According to VASP (PBE), a doped AlAs layer (d = 1 µm, N = 1·10¹⁵ cm⁻³) has a breakdown voltage of 42.0 V, a threshold energy for electron-initiated impact ionization of 2.98 eV and an electron vd at breakdown of 0.713 10⁷ cm/s.
According to r²SCAN+U, scaled to measurement, monoclinic Ca3(CN2)S2 (C2/m) has a Mn²⁺ emission energy (r2SCAN+U) of 2.01 eV.